Calculated properties

When La4O4SeS (C2/m, monoclinic) is calculated with PBE, the density is 5.93 g/cm³ and the atomisation energy per atom is 6.63 eV/atom.
We ran r2SCAN on AcPtIn2 (Cmcm, orthorhombic) and found that its density is 10.60 g/cm³, its atomisation energy per atom is 4.35 eV/atom and its density of states at the Fermi level is 0.51 per eV per atom.